Calculated properties

With DFT (r2SCAN), we obtain for TaRhTe2 in P3m1 a calculated density of 8.35 g/cm3, a formation energy with respect to competing phases of -5 meV atom⁻¹ and a cohesive energy of 4.99 eV atom⁻¹.